{"compound": "Cd2AuAg7Sb", "space_group": "Cm", "method": "MACE-MPA-0 (machine-learned potential)", "remark": "without LO-TO splitting", "highest zone-center phonon [cm-1]": 124}
{"compound": "NbMoS4", "space_group": "Pmma", "method": "mBEEF", "remark": "doubtful: it includes the strain energy of another functional's geometry", "formation energy [eV/atom]": -0.94}
{"compound": "Ge5Si10C", "space_group": "P3m1", "method": "GFN1-xTB (tight binding)", "volume [Å³/atom]": 21.4}
{"compound": "CuCo3N", "space_group": "Pm-3m", "method": "PBEsol", "magnetic moment [μB/atom]": 0.77}